SrYAuTe<sub>2</sub>S in No. 63 by r2SCAN+rVV10 -> hydrostatic pressure coefficient of the energy gap -48.7 meV/GPa, calculated derivative of the band gap with respect to ln V 2.55 eV, calculated slope of the minimum direct gap vs. ln(V/V<sub>0</sub>) 0.95 eV, bulk modulus −V(∂P/∂V) 52.3 GPa
calcium hexafluorosilicate in No. 148 by r2SCAN -> hydrostatic pressure coefficient of the energy gap 268 meV/GPa, calculated derivative of the band gap with respect to ln V -2.35 eV, calculated slope of the minimum direct gap vs. ln(V/V<sub>0</sub>) -3.91 eV, bulk modulus −V(∂P/∂V) 8.8 GPa